First-principles data

formula & space group & functional & result \\
\hline
AgZrGe & #139 & PBEsol & lattice constant a 3.876 Å; lattice constant c 14.30 Å; density 8.402 g/cm³; mean distance to the nearest neighbour 2.721 Å; shortest distance from Ge to its first shell of neighbours 2.711 Å; longest distance from Ge to its first shell of neighbours 2.785 Å \\
Pb$_{2}$ZnPdO$_{6}$ & #146 & PBE & mean electron effective mass 1.49 electron masses \\